Simulation summary

Compound  Space group  System  Functional  Remark  Result
ordered AgGaS₁.₅Te₀.₅  #5  under biaxial strain of -0.75% in the (010) plane  AM05  -  strain energy Es 0.612 meV atom⁻¹; mean in-plane stress (negative in compression) -0.515 GPa
ordered Rb₀.₅K₀.₅Cl  #166  -  HSE  -  theoretical bandgap 6.29 eV
Hg₂Cd₅S₆Se  #44  +2% uniaxial deformation along [100]  HSE  -  cell parameter a 4.280 Å; unit cell dimension b 4.201 Å; lattice parameter c 40.87 Å; mass per unit volume 5.580 g/cm³; nearest-neighbor distance averaged over all atoms 2.566 Å; minimum distance from Se to its nearest neighbors 2.643 Å
ordered Mg₀.₆₂₅Cd₀.₁₂₅Zn₀.₂₅O  #123  2.5 GPa  HSE  -  volumetric strain -1.471 %
Ti₂YN₃  #139  3 GPa  DFT-LDA  -  volume 10.6 Å^3/atom
ordered CaAl₁.₅Ga₀.₅Te₄  #6  -  r²SCAN  -  mean interatomic distance between aluminum and its 4 nearest neighbouring atoms 2.636 Å; mean interatomic distance between gallium and its 4 nearest neighbouring atoms 2.640 Å
KBC  #194  -  SevenNet-0 (machine-learned potential)  doubtful: it relaxed to a cell whose proportions differ from the given one's by over 8%  volume 12.9 Å^3/atom
Ga2AlPSb2  P3m1  +1.5% uniaxial strain along [1-100], other dimensions held  PET-OMat-S (machine-learned potential)  -  strain energy Es 1.814 meV atom⁻¹; σ_uniaxial (tensile > 0) 1.398 GPa
ordered ReSTe₀.₇₅Se₀.₂₅  #160  under biaxial strain of +0.5% in the (0001) plane  PET-OMat-S (machine-learned potential)  -  strain energy Es 0.589 meV atom⁻¹; mean in-plane stress (negative in compression) 0.869 GPa
ordered Cd₀.₅Mg₀.₅S₀.₅Se₀.₅  #160  under biaxial strain of -1.5% in the (0001) plane  r²SCAN  -  strain energy Es 3.475 meV atom⁻¹; mean in-plane stress (negative in compression) -1.460 GPa
ZnInTlSiTe₄  #23  +1.5% uniaxial deformation along [100]  GGA-PBEsol  without LO-TO splitting  maximum zone-center phonon frequency (no LO-TO splitting) 331 cm-1
Zn₃CaSeTe₃  #160  under biaxial strain of +0.8% in the (0001) plane  HSE  -  theoretical bandgap 2.20 eV